DFT results

Task: estimate the DFT (r2SCAN) result for Pt$_8$Fe in I4/mmm, tetragonal.
Answer: mean atomic volume 15.0 Å3/atom

Task: estimate the Boltzmann equation in r2SCAN, with Li's mass set to 63.5 result for orthorhombic GaLiS$_2$ (temperature: 300, mass of: Li, mass: 63.5).
Answer: κ$_l$,avg (300 K, BTE, r2SCAN, mass of one element modified) 6.37 W/(m·K), largest principal value of the r2SCAN BTE lattice thermal conductivity tensor at room temperature with the mass of one element artificially altered 6.86 W/(m·K), smallest principal component of the lattice thermal conductivity tensor at room temperature from the Boltzmann transport equation with r²SCAN and a modified mass for one element 6.01 W/(m·K), κ$_{lat}$ anisotropy ratio (max/min) at room temperature from the r2SCAN phonon BTE with mass substitution on a single element 1.14, direction-averaged κ$_L$ at room temperature without isotope scattering (r2SCAN phonon BTE, modified atomic mass for one element) 6.54 W/(m·K) and average phonon linewidth-to-frequency ratio at room temperature from the r2SCAN Boltzmann transport equation with the mass of one element modified 1.54 %

Task: estimate the DFT (r2SCAN) result for Li2ZnGeO4 in Pc.
Answer: lattice contribution to the thermal conductivity along a at room temperature (Boltzmann transport, r2SCAN functional) 15.19 W/(m·K), BTE-calculated b-direction phonon thermal conductivity κ$_{ph}$ at room temperature in r2SCAN 12.98 W/(m·K), lattice thermal conductivity along [001] at room temperature obtained by solving the BTE with r2SCAN force constants 13.16 W/(m·K), cutoff MFP giving half of the total lattice thermal conductivity at room temperature by the BTE with the r2SCAN meta-GGA 111.1 nm, average LTC at room temperature excluding isotope scattering, from r2SCAN Boltzmann transport calculations 13.98 W/(m·K) and relative weight of four-phonon processes in the scattering of heat-conducting phonons at room temperature (r2SCAN Boltzmann transport) 4.3 %

Task: estimate the HSEsol result for Nowotny–Juza ZnLiP.
Answer: ε$_s$ 13.6
In the lab, it shows a static permittivity of 9.6 (zincblende).

Q: What does DFT (r2SCAN) give for Pd2AsTe in P21/c?
A: The mean atomic volume is 19.7 Å3/atom.

Task: estimate the Boltzmann equation in r2SCAN+rVV10, with Li's mass set to 107.9 result for LuLiTeS in P3m1, trigonal (temperature: 300, mass of: Li, mass: 107.9).
Answer: relative coherence contribution to the lattice thermal conductivity at room temperature (BTE, r2SCAN, one element's mass changed) 1.78 %, relative weight of four-phonon processes in the scattering of heat-conducting phonons at room temperature after changing the mass of one atomic species (r2SCAN Boltzmann transport) 10.0 %, mean free path above which phonons carry half of the heat at room temperature (Boltzmann transport equation, r²SCAN, altered mass for one element) 61.2 nm, r2SCAN phonon thermal conductivity in the a direction at room temperature from Boltzmann transport theory with one element's mass artificially altered 4.13 W/(m·K), r2SCAN lattice thermal conductivity κ$_{lat}$ in the b direction at room temperature from the Boltzmann transport equation with one element's mass altered 4.13 W/(m·K) and r²SCAN Boltzmann transport lattice thermal conductivity κ$_{lat}$ along c at room temperature with an artificial mass for one element 2.03 W/(m·K)

Task: estimate the isotropic Eliashberg theory in r2SCAN result for Sn$_8$Ni$_7$ in P2/m, monoclinic.
Answer: T$_c$ (iso. Eliashberg, r2SCAN) 0.0 K

Q: What does r2SCANh give for NbCuN$_2$ in R$\bar{3}$m, rhombohedral (remark: without LO-TO splitting)?
A: The highest-frequency Γ mode without LO–TO splitting is 790 1/cm.

Q: What does r2SCAN, with independent particles give for Ni$_7$Co in Fm$\bar{3}$m, cubic?
A: The 193 nm k value of the film is 2.09 and the optical constant n of the film at a wavelength of 193 nm is 1.49.

Q: What does r2SCAN+U give for CoY$_2$BaO$_5$ in P2$_1$/c, monoclinic?
A: The ΔH$_f$ is -3.15 eV per atom.

Q: What does DFT (r2SCAN) give for Cd4BeSe5 in I-4?
A: The lattice contribution to the thermal conductivity along a at room temperature (Boltzmann transport, r2SCAN functional) is 4.51 W/(m·K), the BTE-calculated b-direction phonon thermal conductivity κ$_{ph}$ at room temperature in r2SCAN is 4.51 W/(m·K), the lattice thermal conductivity along [001] at room temperature obtained by solving the BTE with r2SCAN force constants is 3.79 W/(m·K), the cutoff MFP giving half of the total lattice thermal conductivity at room temperature by the BTE with the r2SCAN meta-GGA is 177.6 nm, the average LTC at room temperature excluding isotope scattering, from r2SCAN Boltzmann transport calculations is 4.33 W/(m·K) and the relative weight of four-phonon processes in the scattering of heat-conducting phonons at room temperature (r2SCAN Boltzmann transport) is 16.0 %.

Task: estimate the BSE on r2SCAN result for VCsO$_3$ in Pbcm, orthorhombic.
Answer: O K-edge linear dichroism 2.33 Mb and Bethe-Salpeter exciton binding energy E$_b$ of the first O 1s absorption peak 1.8 eV